First-principles data

Formula	Symmetry	System	Functional	S-wave velocity of the polycrystalline material [km s⁻¹]	θ<sub>D</sub> from the mean sound velocity [K]	measured
face-centered cubic copper	-	-	DFT-LDA	2.514	381.4	transverse speed of sound 2325 m/s (298 K, annealed), Debye temperature 340 K (approximate)
ordered Sc<sub>0.4</sub>In<sub>0.2</sub>Al<sub>0.4</sub>N	R3m	R3m order with 12% unlike pairs	PET-OMat-S (machine-learned potential)	4.862	731.7	-
CsMnSb	P4/nmm	-	r²SCAN	1.637	165.7	-
fcc elemental ruthenium	-	-	AM05	4.015	560.5	Ru (P63/mmc): Debye temperature 600 K (0 K); Ru (hcp, P63/mmc): transverse speed of sound 3740 m/s
HgZn<sub>2</sub>S<sub>2</sub>Se	Cm	-	DFT-LDA	2.111	254.3	-
CSi<sub>9</sub>	I-4	-	GFN1-xTB (tight binding)	4.890	604.8	-
PbCdTi<sub>2</sub>	Pmmm	-	WC	2.316	287.3	-
SnCu<sub>3</sub>	P6<sub>3</sub>/mmc	-	r2SCAN+D3(BJ)	2.349	327.6	-